{"compound": "Li2 O6 W1 Zr1", "space_group": "R3, no. 146", "method": "LDA", "remark": "doubtful: it includes the strain energy of another functional's geometry", "energy of formation [eV/atom]": -2.9}
{"compound": "Bi1 In1 Mn3 Ti3", "space_group": "Amm2, no. 38", "method": "LDA", "remark": "doubtful: it includes the strain energy of another functional's geometry", "energy of formation [eV/atom]": 0.1}
{"compound": "Ru2B3", "space_group": "P63/mmc", "method": "PBE", "energy of formation [eV/atom]": -0.3}
{"compound": "Cr3 Mn3 O8", "space_group": "R-3m, no. 166", "method": "PBEsol", "remark": "not the ground state; doubtful: it includes the strain energy of another functional's geometry", "energy of formation [eV/atom]": -1.9}
{"compound": "Mg2 P2 Pb1", "space_group": "P-4m2, no. 115", "method": "LDA", "energy of formation [eV/atom]": -0.3}
{"compound": "Cu4 Ga4 Ni1 Pt1", "space_group": "P4mm, no. 99", "method": "SevenNet-0 (machine-learned potential)", "energy of formation [eV/atom]": -0.2}
{"compound": "As1 I2 Pb1 Y1", "space_group": "P-6m2, no. 187", "method": "LDA", "remark": "doubtful: it includes the strain energy of another functional's geometry", "energy of formation [eV/atom]": -0.6}
{"compound": "BaCaSi4", "space_group": "P2/m", "method": "LDA", "remark": "doubtful: it includes the strain energy of another functional's geometry", "energy of formation [eV/atom]": -0.4}